Crystal & Space group & Case & Method & Minimum Ta–N interatomic distance in charge state +2 [Å] & off-center distance of the Ta dopant, charge state +2 [Å] & Minimum Ta–N interatomic distance in charge state +1 [Å] & off-center distance of the Ta dopant, charge state +1 [Å] & Minimum Ta–N interatomic distance in charge state 0 [Å] & off-center distance of the Ta dopant, charge state 0 [Å] \\
\hline
ordered Sc$_{0.125}$Al$_{0.875}$N & Cm, No. 8 & Ta-on-Sc substitution (Ta$_\text{Sc}$), ordered alloy & DD-RSH-CAM & 1.91 & 0.01 & 1.94 & 0.11 & 2.03 & 0.24 \\